DFT results

Q: What does ωB97X-D3(BJ) give for gaseous Ir(EtCp)(CO)⁺ (doublet, cation of: carbonyl(ethylcyclopentadienyl)iridium)?
A: The ZPVE is 4.086 eV.

Task: estimate the r2SCAN+rVV10 result for a freestanding (110)-oriented monoclinic HfO₂ (P21/c) thin film with a thickness of 7 cation layers (unpassivated) (remark: not checked against measurements).
Answer: average M–O_2c bond length at the lower-vacuum-level surface 1.98 Å, avg. O Bader charge (bound to 2 cations, lower-E_vac face) -1.25 e, average M–O_3c bond length at the lower-vacuum-level surface 2.10 Å and avg. O Bader charge (bound to 3 cations, lower-E_vac face) -1.31 e

Task: estimate the DFT-PBEsol result for the band of the bend of OH bonded to Mo and Zn (the lower in wavenumber of 2 such; one mode per cell) at the reacting site after the step O-H* + MoO2Cl2 → O-MoO2Cl* + HCl on hydroxylated (0001) face of wurtzite-phase ZnO with bridging OH at an areal density of 5.6 nm⁻² (lateral cell size 1.1 nm²) (remark: such values missed their lab check in r2SCAN+rVV10; the slab has an unscreened polarization field; the product may have lower forms).
Answer: harmonic vibrational wavenumber ν̃ 508 1/cm

Task: estimate the rev-vdW-DF2 result for Si–H bond scission (SiH* → H* + Si*) on Si-terminated C54-TiSi₂(111).
Answer: length of the breaking Si-H bond in the transition state 2.11 Å, magnitude of the imaginary vibrational wavenumber at the saddle point, slab kept rigid 593 1/cm, net Bader charge on the adsorbate in the activated complex -0.38 e and zero-point energy correction to the forward activation energy -0.08 eV